DFT (LDA) gives β-mercury sulfide a G_H of 13.70 GPa, an isotropic Young's modulus in the Voigt–Reuss–Hill (VRH) scheme of 38.41 GPa, an elastic modulus C11 of 74.57 GPa, an elastic modulus C12 of 60.75 GPa, an elastic modulus C44 of 21.60 GPa and a ν_H of 0.402. In experiments on it, the C11 is 81.3 GPa (β, 300 K), the C12 is 62.2 GPa (β, 300 K) and the C44 is 26.4 GPa (β, 300 K). DFT (PBE) gives thortveitite-type lutetium pyrosilicate (remark: doubtful) a hole effective mass m_h* harmonically averaged over directions of 2.757 m_0. GFN1-xTB (tight binding) gives As2In3P (No. 156) a G_H of 15.94 GPa, an isotropic Young's modulus in the Voigt–Reuss–Hill (VRH) scheme of 43.78 GPa, an elastic modulus C11 of 81.60 GPa, an elastic modulus C12 of 48.19 GPa, an elastic modulus C13 of 41.67 GPa and an elastic modulus C33 of 91.22 GPa. DFT (PBE) predicts that Co2MgO3 (No. 44) (remark: not the ground state) has a highest spin moment of any atom of 2.509 μ_B.